Computed values

RbScC$_2$S$_2$O$_4$ (P-1) was studied in r2SCAN, where its CBM effective mass equals 1.07 m_e.
RbPCl6 (C2/m) was studied in vdW-DF2 (remark: doubtful: it relaxed to a cell whose proportions differ from the given one's by over 8%), where its CBM effective mass equals 0.69 m_e.